Computed values

At the DFT-PBEsol level, the neutral N vacancy (V_N) in Ti2CN in R-3m, No. 166 (28-atom simulation cell) shows a DOS within ~0.4 eV of E_F of 0.294 states/eV per atom.
At the DFT-PBE level, the (11-20) facet of barium hafnium oxide BaHfO2 in R3m, No. 160 (film thickness 7.3 Å) shows a DOS within ~0.2 eV of E_F of 0.681 states/eV per atom.
At the DFT-PBE level, a neutral Sn vacancy in delta-AuSn in P63/mmc (32-atom cell) shows a DOS within ~0.4 eV of E_F of 0.387 states/eV per atom.
According to optB88-vdW, the (001) surface of MoAl12 in Im-3 (11.3 Å film) (remark: doubtful: it includes the strain energy of another functional's geometry) has a γ_surf of 1.2 J m-2.